Computed values

* SnSi4Ge2C (Pm, monoclinic), (001) plane strained biaxially by +2%, remaining dimensions unchanged: HSE06 hybrid DFT lowest zone-center optical phonon frequency (negative if imaginary) 62.03 cm-1
* BaCdGa3 (I-4m2, tetragonal): DFT (PBEsol) lowest zone-center optical phonon frequency (negative if imaginary) 58.42 cm-1
* SrGaAlTe4 (P4/nbm): r2SCAN meta-GGA lowest zone-center optical phonon frequency (negative if imaginary) 42.84 cm-1, average electronic part of the relative permittivity 7.013, polarization-averaged long-wavelength refractive index 2.648
* CuAg (Pmmn): DFT-LDA lowest zone-center optical phonon frequency (negative if imaginary) 77.70 cm-1
* HfMo4 (R-3m, rhombohedral): HISS lowest zone-center optical phonon frequency (negative if imaginary) 171.2 cm-1
* Al4As3Sb (P3m1): GFN1-xTB (tight binding) lowest zone-center optical phonon frequency (negative if imaginary) -31.88 cm-1
* Ag2CdSiSeTe3 (Cm, monoclinic): BEEF-vdW lowest zone-center optical phonon frequency (negative if imaginary) 24.17 cm-1
* Ta3Rh5 (Cmmm, orthorhombic), biaxial ε∥ = -0.8%, (001) plane: HSE06 hybrid DFT lowest zone-center optical phonon frequency (negative if imaginary) 102.3 cm-1